Relaxed structures from a DFT study of the gas-phase abstraction YCl3 + CH3 → YCl2 + CH3Cl

They can include metastable forms and fragments. Learned potentials proposed many of the starting structures.

The reactants' complex (1 C, 3 Cl, 3 H and 1 Y atoms, doublet), relaxed in ωB97X-D3(BJ):
8
pbc="F F F"
Y -1.043 -0.713 0.211
Cl -1.837 0.611 2.107
Cl 0.18 -2.786 0.638
Cl -2.027 -0.344 -1.997
C 1.136 0.778 -0.23
H 1.807 0.02 0.188
H 0.968 0.814 -1.312
H 0.816 1.62 0.395
